| Formula | Space group | System | Theory | Remark | Result |
|---|---|---|---|---|---|
| ordered W0.5Mo1.5Nb | Amm2 | - | PBEsol | - | electronic density of states near the Fermi level (within about 0.2 eV) 0.509 states/eV per atom; GH 109.4 GPa; Young's modulus (Voigt–Reuss–Hill average) 287.0 GPa; orientationally averaged unscreened plasma frequency 7.781 eV; ρ × λ (directional average) 7.190 10⁻¹⁶ Ω m²; Hill-averaged Poisson ratio 0.312 |
| YZrC2 | P4/mmm | - | HSE06 | - | electronic density of states near the Fermi level (within about 0.2 eV) 0.397 states/eV per atom; mean Fermi velocity ⟨vF⟩ 6.888 10⁵ m/s |
| MnP-type PtGe | Pnma | +1.5% biaxial strain in the (001) plane | PBEsol | - | electronic density of states near the Fermi level (within about 0.2 eV) 0.239 states/eV per atom; E(ε) − E(0) 5.130 meV per atom; average in-plane stress (tensile positive) 3.412 GPa |
| Al3 La1 Pt4 | R-3m | - | r²SCAN+SOC | - | electronic density of states near the Fermi level (within about 0.2 eV) 0.260 states/eV per atom |
| Pd1 Ru1 Ti4 | P4/mmm | -2% biaxial strain in the (001) plane | r2SCAN | doubtful: the average over energy may be far from the value at the Fermi level itself, and can even change the other way | electronic density of states near the Fermi level (within about 0.2 eV) 0.692 states/eV per atom |
| ordered Mo0.625W0.375 | P4/mmm | on the lattice of Ta5W3 | vdW-DF-cx | - | electronic density of states near the Fermi level (within about 0.2 eV) 0.545 states/eV per atom |
| Au1 Ge2 In1 La1 | I-4m2 | on the lattice of LaAuAgGe2 | PBEsol | - | electronic density of states near the Fermi level (within about 0.2 eV) 0.464 states/eV per atom; orientationally averaged unscreened plasma frequency 5.455 eV; bare in-plane plasma frequency ωp,ab 4.278 eV; c-axis unscreened plasma energy 7.256 eV; ρ × λ (directional average) 12.64 10⁻¹⁶ Ω m²; bulk resistivity × MFP, basal plane 20.82 10⁻¹⁶ Ω m² |
| S5 Se1 Ta1 Ti2 | P3m1 | - | LDA | - | electronic density of states near the Fermi level (within about 0.2 eV) 0.584 states/eV per atom |
| δ-Al3Ni2 | P-3m1 | - | HISS | - | electronic density of states near the Fermi level (within about 0.2 eV) 0.194 states/eV per atom |
| CdSb2 | I4122 | - | LDA | - | electronic density of states near the Fermi level (within about 0.2 eV) 0.138 states/eV per atom |
| Al1 Ga2 Y4 | R-3m | - | BEEF-vdW | - | electronic density of states near the Fermi level (within about 0.2 eV) 0.907 states/eV per atom |
| ordered SnSi1.5Ge0.5C2 | R3m | at 6 GPa | MS-PBEl | - | electronic density of states near the Fermi level (within about 0.2 eV) 0.104 states/eV per atom |
| Y2ZrIn2 | Immm | - | PBEsol | - | electronic density of states near the Fermi level (within about 0.2 eV) 1.091 states/eV per atom; GH 34.27 GPa; Young's modulus (Voigt–Reuss–Hill average) 88.28 GPa; orientationally averaged unscreened plasma frequency 2.944 eV; ρ × λ (directional average) 17.23 10⁻¹⁶ Ω m²; Hill-averaged Poisson ratio 0.288 |
| N4 Nb1 Ti1 Zr2 | P3m1 | - | LDA | - | electronic density of states near the Fermi level (within about 0.2 eV) 0.400 states/eV per atom |
| L12 PdCu3 | - | at 1.5 GPa | PBEsol | - | electronic density of states near the Fermi level (within about 0.2 eV) 0.385 states/eV per atom; mean Fermi velocity ⟨vF⟩ 6.891 10⁵ m/s |
| C5 Nb2 Ru1 W2 | P3m1 | - | HSE06 | - | electronic density of states near the Fermi level (within about 0.2 eV) 0.276 states/eV per atom |
| ScZr2Zn | I-4m2 | - | LDA | - | electronic density of states near the Fermi level (within about 0.2 eV) 1.055 states/eV per atom; mean Fermi velocity ⟨vF⟩ 2.673 10⁵ m/s |
| Ge1 Sb1 Te3 | R3m | - | LDA | - | electronic density of states near the Fermi level (within about 0.2 eV) 0.558 states/eV per atom |
| Ga1 Ni2 Ta2 | Cmmm | - | PBEsol | - | electronic density of states near the Fermi level (within about 0.2 eV) 0.633 states/eV per atom; GH 76.83 GPa; Young's modulus (Voigt–Reuss–Hill average) 205.0 GPa; orientationally averaged unscreened plasma frequency 4.710 eV; ρ × λ (directional average) 10.27 10⁻¹⁶ Ω m²; Hill-averaged Poisson ratio 0.334 |
| Ag2 As3 Cu1 Sr3 | R32 | at 2 GPa | TM | - | electronic density of states near the Fermi level (within about 0.2 eV) 0.202 states/eV per atom |
| MoAl | P4/nmm | - | revTPSS | - | electronic density of states near the Fermi level (within about 0.2 eV) 0.489 states/eV per atom; mean Fermi velocity ⟨vF⟩ 4.553 10⁵ m/s |
| NiAs-type scandium monotelluride | - | -1.5% uniaxial strain along [11-20] | PBEsol | - | electronic density of states near the Fermi level (within about 0.2 eV) 0.805 states/eV per atom; mean Fermi velocity ⟨vF⟩ 3.156 10⁵ m/s; E(ε) − E(0) 1.380 meV per atom; σ_uniaxial (tensile > 0) -1.081 GPa |
| La2Ge2Se | R-3m | - | LDA | - | electronic density of states near the Fermi level (within about 0.2 eV) 0.383 states/eV per atom |
| C4 Hf1 Ti4 | I4/m | - | r²SCAN+SOC | - | electronic density of states near the Fermi level (within about 0.2 eV) 0.267 states/eV per atom |
| ordered In0.5Ga0.5Bi | P-4m2 | - | LDA | - | electronic density of states near the Fermi level (within about 0.2 eV) 0.101 states/eV per atom |
| Ag2 Bi1 Ni3 | P-6m2 | - | LDA | - | electronic density of states near the Fermi level (within about 0.2 eV) 0.825 states/eV per atom |
| ordered Sn0.5Si0.5C3 | P3m1 | - | AM05 | - | electronic density of states near the Fermi level (within about 0.2 eV) 0.177 states/eV per atom |
| Cu3Al5 | P-6m2 | on the lattice of Ag3Al5 | PBEsol | - | electronic density of states near the Fermi level (within about 0.2 eV) 0.344 states/eV per atom |
| HfZr3 | Pmm2 | - | WC | - | electronic density of states near the Fermi level (within about 0.2 eV) 1.045 states/eV per atom |
| Pt1 Si2 Zr6 | P-62m | - | mBEEF | - | electronic density of states near the Fermi level (within about 0.2 eV) 0.991 states/eV per atom |
| Co1 Ru1 Ta1 Zn1 | F-43m | - | OFR2 | - | electronic density of states near the Fermi level (within about 0.2 eV) 0.149 states/eV per atom |
| Ru2 W1 | P-1 | - | r2SCAN | - | electronic density of states near the Fermi level (within about 0.2 eV) 0.715 states/eV per atom |